First-principles data

| Formula | System | Theory | Remark | Initial-state gallium 1s core-electron binding energy minus its mean value in the film without defects [eV] | Ga 1s BE shift (initial state only, same atom, defective minus pristine) [eV] |
|---|---|---|---|---|---|
| amorphous Ga2O3 (a-Ga2O3) | Ga atom (bonded to 5 O; 2.59 Å from the defect) at interstitial H (charge -1; as a hydroxyl; nearest metals Ga at 2.4 Å, Ga at 2.5 Å, Ga at 2.6 Å, Ga at 2.6 Å and Ga at 2.9 Å) | r²SCAN | not checked against measurements; a learned potential made the glass; metals trap two of the electrons; includes a lasting rearrangement of the glass; without the cell's charged background, about 0.2 eV higher per unit of positive charge; with the core hole its sign may differ | 0.05 | -0.23 |
| Ga-Zn-O in the amorphous phase (Ga:Zn at. ratio 1:1) | Ga atom (with a share of the trapped electrons; neighbours O at 1.86, 1.87 and 1.92 Å; nearest metal Ga at 2.63 Å; 1.62 Å from the defect) at an O vacancy (charge 0; the missing O was bonded to 2 Ga and 1 Zn; nearest metals Ga at 1.5 Å, Ga at 1.6 Å, Zn at 2.3 Å, Zn at 3.3 Å and Ga at 3.6 Å) | r²SCAN | not checked against measurements; a learned potential made the glass; with the core hole its sign may differ | 0.06 | 0.22 |
| a-In–Ga–Zn–O with cation ratio In:Ga:Zn = 2:3:1 | Ga atom (with a share of the trapped electrons; neighbours O at 1.94, 1.97 and 2.03 Å; nearest metal In at 2.80 Å; 4.64 Å from the defect) at interstitial H (charge -1; as a hydroxyl; nearest metals Zn at 2.4 Å, Zn at 2.5 Å, In at 2.6 Å, Ga at 2.9 Å and Ga at 3.3 Å) | r²SCAN | not checked against measurements; a learned potential made the glass; metals trap two of the electrons, and in HSE06 such forms are almost never as stable as charge +1; includes a lasting rearrangement of the glass; without the cell's charged background, about 0.2 eV higher per unit of positive charge; with the core hole its sign may differ | 0.59 | 0.43 |
| a-In–Ga–Zn–O with cation ratio In:Ga:Zn = 3:2:1 | Ga atom (bonded to 4 O; 2.77 Å from the defect) at an O vacancy holding two H (charge +2; as one H on metal and a hydroxyl; the missing O was bonded to 2 In and 1 Ga; nearest metals In at 2.0 Å, In at 2.1 Å, Ga at 2.8 Å, Ga at 3.0 Å and Ga at 3.4 Å) | r²SCAN | not checked against measurements; a learned potential made the glass; without the cell's charged background, about 0.2 eV higher per unit of positive charge; with the core hole its sign may differ | 0.12 | 0.17 |
| Ga-Zn-O in the amorphous phase (Ga:Zn at. ratio 5:1) | Ga atom (bonded to 5 O; 3.54 Å from the defect) at an O vacancy holding two H (charge 0; as two H on metals; the missing O was bonded to 3 Ga; nearest metals Ga at 1.8 Å, Ga at 2.1 Å, Ga at 2.2 Å, Ga at 3.1 Å and Zn at 3.4 Å) | r²SCAN | not checked against measurements; a learned potential made the glass; with the core hole its sign may differ | -0.15 | 0.08 |
| In-Ga-O in the amorphous phase (In:Ga at. ratio 1:2) | Ga atom (with a share of the trapped electrons; neighbours O at 1.91, 1.98, 2.08 and 2.10 Å; nearest metal In at 2.75 Å; 1.63 Å from the defect) at an O vacancy holding one H (charge -1; as H on metal; the missing O was bonded to 1 In and 2 Ga; nearest metals Ga at 1.6 Å, In at 1.7 Å, Ga at 2.1 Å, Ga at 3.2 Å and Ga at 3.8 Å) | r²SCAN | not checked against measurements; a learned potential made the glass; metals trap two of the electrons, and in HSE06 such forms are almost never as stable as charge +1; without the cell's charged background, about 0.2 eV higher per unit of positive charge; with the core hole its sign may differ | 0.29 | 0.07 |
| In-Ga-O in the amorphous phase (In:Ga at. ratio 1:5) | Ga atom (bonded to 4 O; 3.69 Å from the defect) at an O vacancy (charge 0; the missing O was bonded to 1 In and 2 Ga; nearest metals Ga at 1.6 Å, Ga at 2.1 Å, In at 2.2 Å, Ga at 3.0 Å and Ga at 3.3 Å) | r²SCAN | not checked against measurements; a learned potential made the glass; with the core hole its sign may differ | -0.03 | -0.24 |
| a-In–Ga–Zn–O with cation ratio In:Ga:Zn = 1:4:1 | Ga atom (bonded to 4 O and 1 H; to 4 O without the defect; 1.71 Å from the defect) at an O vacancy holding one H (charge +1; as H on metal; the missing O was bonded to 3 Ga; nearest metals Ga at 1.7 Å, Ga at 1.9 Å, Ga at 2.4 Å, Ga at 3.6 Å and Ga at 3.8 Å) | r²SCAN | not checked against measurements; a learned potential made the glass; without the cell's charged background, about 0.2 eV higher per unit of positive charge; with the core hole its sign may differ | 0.59 | 0.82 |
| amorphous InGaZnO4 (a-InGaZnO4) | Ga atom (bonded to 4 O; 3.54 Å from the defect) at an O vacancy with one H 2.1 Å away (charge -1; as H on metal; the missing O was bonded to 1 Ga and 2 Zn; the metals nearest to the vacant site are Zn at 1.4 Å, Ga at 1.6 Å, Zn at 2.8 Å, Zn at 3.4 Å and Zn at 3.6 Å) | r²SCAN | not checked against measurements; a learned potential made the glass; metals trap two of the electrons, and in HSE06 such forms are almost never as stable as charge +1; without the cell's charged background, about 0.2 eV higher per unit of positive charge; with the core hole its sign may differ | -0.32 | -0.01 |